Computed values

Crystal; Symmetry; System; Functional; Remark; Result; experiment
RaSi; Cmcm, No. 63; -; the RPA on formation and cohesion (on r2SCAN's orbitals); -; "cohesive energy by the RPA 3.24 eV per atom; formation energy by the RPA -0.316 eV per atom"; -
ZrVMo; Imma; (010) surface; r²SCAN; -; surface energy 2.48 J/m²; -
(001) tetragonal spinel MgMn2O4 surface; -; -; r²SCAN; -; surface energy 0.92 J/m²; -
(0001) V2CAs surface; P6_3/mmc, No. 194; -; r²SCAN; -; work function 5.46 eV; -
Ag2CuPS4; I-4, No. 82; -; the RPA on formation and cohesion (on r2SCAN's orbitals); -; "cohesive energy by the RPA 3.16 eV per atom; formation energy by the RPA -0.28 eV per atom"; -
LiCr2Mo3O12; P21/c; -; r2SCAN+U; -; formation energy -2.06 eV per atom; -
Ca2Cu2Sn; C2/c, No. 15; -; r²SCAN; -; formation energy -0.39 eV per atom; -
(010) AgSbTe surface; Pnma, No. 62; -; r2SCAN+rVV10; perhaps lowered by a distortion; surface energy 0.42 J/m²; -
Ag2HgGeTe4; I-4; -; r2SCAN+rVV10; -; bulk modulus 46 GPa; -
Fe7Ni3; C2/m, No. 12; -; r²SCAN; -; "largest atomic moment 2.99 μB; magnetisation 2.23 T; size of the spin polarisation at Fermi level 60 %; lead of parallel spins over the best other order 77 meV per magnetic atom"; Fe0.7Ni0.3 (alloy, fcc, Fm-3m): saturation moment per atom 1.16 μB (powder, 5 K, 5 μm single-crystal particles, magnetization curve extrapolation)
Sc3S; Cmcm, No. 63; -; r²SCAN; the magnetic order is undecided; "largest atomic moment 0.16 μB; magnetisation 0.00 T; size of the spin polarisation at Fermi level 0.00 %; lead of parallel spins over the best other order -2 meV per magnetic atom"; -
MgAl2Te4; I-4, No. 82; -; G0W0@r2SCAN; -; theoretical excess of the least direct gap over the band gap by G0W0, before the exciton 0.00 eV; -
LiSnF5; C2/c, No. 15; -; the RPA on formation and cohesion (on r2SCAN's orbitals); from white Sn; formation energy by the RPA -2.78 eV per atom; -
NaAgGa2O4; P2_1, No. 4; no spin; r²SCAN; -; formation energy -1.70 eV per atom; -
LaCu7O12; Im-3, No. 204; -; r2SCAN+U; -; "largest atomic moment 0.84 μB; magnetisation 0.00 T; lead of parallel spins over the best other order -217 meV per magnetic atom"; -
CoSn; P2_13, No. 198; -; r²SCAN; -; bulk modulus 129 GPa; -
Ti2VPd; Fm-3m, No. 225; -; r²SCAN; -; bulk modulus 137 GPa; -
Sc6Co2Ge; P-62m, No. 189; -; r²SCAN; -; volume 19.7 Å³ per atom; -
ZrMnB4; Pbam, No. 55; -; PBEsol+DMFT at 600 K with a fixed double counting; -; magnetic ions' share of the states at the poorer edge of the gap by DMFT, taken as 0 if there is no gap or a wide band sets it 0.00 %; -
PrInO3 perovskite; -; -; r2SCAN+rVV10; -; bulk modulus 168 GPa; -
La12Co6Pb; Im-3; -; PBEsol+DMFT at 600 K with a fixed double counting, paramagnetic; -; "paramagnet's gap by DMFT 0.0 eV; mass enhancement by DMFT 1.21; electronic heat capacity coefficient γ by DMFT, per formula unit 25.6 mJ/(mol K²); largest instantaneous local moment along one axis by DMFT 1.44 μB; paramagnet's largest lasting local moment along one axis by DMFT 0.16 μB"; -
ScPS4; P-1, No. 2; -; r2SCAN+rVV10; -; magnetic moment 0.00 μB per atom; -
Cu3ScSe3; R-3, No. 148; -; r²SCAN; -; volume 18.5 Å³ per atom; -
half-Heusler ScPtBi; -; -; r²SCAN; -; "density 10.92 g/cm³; energy above competing phases -166 meV/atom; cohesive energy 5.05 eV/atom; states at Fermi level 0.01 per eV per atom"; -
AlSiCN; Pmn2_1, No. 31; -; r²SCAN; -; volume 10.4 Å³ per atom; -
Y3GeSe2; Immm, No. 71; -; r²SCAN; -; formation energy -1.82 eV per atom; -
Ti2SbP; P6_3/mmc, No. 194; -; r²SCAN; -; bulk modulus 121 GPa; -
ScCo2B2; I4/mmm; -; r²SCAN; -; volume 10.1 Å³ per atom; -
Li2VOF4; Cmcm, No. 63; -; r2SCAN+U; -; volume 11.2 Å³ per atom; -
HgGa2Se3; P21/m; -; r²SCAN; -; magnetic moment 0.00 μB per atom; -
BaRhSn; Pnma, No. 62; -; r²SCAN; -; "density 7.71 g/cm³; energy above competing phases 98 meV/atom; cohesive energy 4.13 eV/atom; states at Fermi level 0.70 per eV per atom"; -
Ba2HgS3; Pnma, No. 62; -; the RPA on a reaction (on r2SCAN's orbitals); -; energy to give off solid S by the RPA 0.65 eV per S atom; -